First-principles data

A Sb-for-N substitution (Sb_N) in β-silicon nitride (P63/m) (charge 0, on the N site with 3 Si at 1.73 to 1.74 Å, atom: N with 3 Si at 1.76 Å, 4.8 Å from the defect) was studied in r²SCAN (remark: leaves out electrons in basins with no nucleus), where its Bader charge of N (ground state) equals -2.31 e and its change in the Bader charge of N (from the perfect crystal) equals 0.00 e.